DFT results

When Zr_Al–Zn_Al in sapphire (Al2O3) (spin-1/2 center with charge -1 and roughly C1 symmetry) is calculated with DD-PBE0 on HSE06 geometries, the spin population summed over all Al atoms is 0.03 electrons, the spin population summed over all O atoms is 0.26 electrons, the spin population summed over all Zn atoms is 0.01 electrons and the spin population summed over all Zr atoms is 0.71 electrons.
We ran DD-PBE0 on HSE06 geometries on Ni on Al's site in wurtzite AlN (P63mc) (charge -2, spin 1/2, about Cs symmetry) and found that its spin population summed over all Al atoms is -0.01 electrons, its spin population summed over all N atoms is 0.04 electrons and its spin population summed over all Ni atoms is 0.97 electrons.